Simulation summary

Q: What does r²SCAN give for AuMgCsS2 (space group Cmme, no. 67)?
A: The r2SCAN electronic dielectric constant is 4.35.